oxygen interstitial close to the amorphous HfO2/amorphous In2O3 interface, d = 3.1 Å from interface 1 into a-HfO2, bonding: 3 Hf (q = 0), 3 Hf (q = -2) by HISS (remark: one site in one model; shallow levels aren't counted; includes a wider rearrangement of the stack; the defect moves or rebonds away from this site; its depth differs with its charge) -> stable charge with the Fermi level at the VBM of amorphous In2O3 0.00 e, stable charge with the Fermi level at the CBM of amorphous In2O3 -2 e